First-principles data

BaZr(PO4)2 [P-3m1] / r2SCAN (remark: has imaginary modes; without LO-TO splitting) / highest Γ-point phonon frequency: 1206 cm^-1
Ni₂MgO₄ [#88] / r2SCAN+U (remark: without LO-TO splitting) / highest Γ-point phonon frequency: 672 cm^-1
NaLiNiPO₄F [#14] / r2SCAN+U (remark: without LO-TO splitting) / highest Γ-point phonon frequency: 1133 cm^-1
CrScTeO₆ [#163] / r2SCAN+U (remark: without LO-TO splitting) / highest Γ-point phonon frequency: 750 cm^-1
AuYBaSe₃ [#63] / r2SCAN+rVV10 (remark: has imaginary modes; without LO-TO splitting) / highest Γ-point phonon frequency: 192 cm^-1
trigonal bismuth fluoride / r2SCAN (remark: has imaginary modes; without LO-TO splitting) / highest Γ-point phonon frequency: 439 cm^-1
arsenic pentaselenide [#43] / r2SCAN+rVV10 (remark: without LO-TO splitting) / highest Γ-point phonon frequency: 299 cm^-1
CrSn(SO4)2 [C2/m] / r2SCAN+U (remark: has imaginary modes; without LO-TO splitting) / highest Γ-point phonon frequency: 1274 cm^-1
MnCaF₄ [#140] / r2SCAN+U (remark: has imaginary modes; without LO-TO splitting) / highest Γ-point phonon frequency: 427 cm^-1
CoNi4 [R-3m] / r2SCAN (remark: without LO-TO splitting) / highest Γ-point phonon frequency: 292 cm^-1
Y3Mg2Sb3O14 [R-3m] / r2SCAN (remark: has imaginary modes; without LO-TO splitting) / highest Γ-point phonon frequency: 815 cm^-1
AlFe₂Ge [#123] / r2SCAN (remark: has imaginary modes; without LO-TO splitting) / highest Γ-point phonon frequency: 347 cm^-1
TcSr₂O₄ [#139] / r2SCAN (remark: without LO-TO splitting) / highest Γ-point phonon frequency: 633 cm^-1
In₂Ir [#70] / r2SCAN (remark: has imaginary modes; without LO-TO splitting) / highest Γ-point phonon frequency: 213 cm^-1
NiTi2O2(PO4)2 [P21/c] / r2SCAN+U (remark: without LO-TO splitting) / highest Γ-point phonon frequency: 1137 cm^-1
KZnB₃H₁₂ [#146] / r2SCAN (remark: without LO-TO splitting) / highest Γ-point phonon frequency: 2562 cm^-1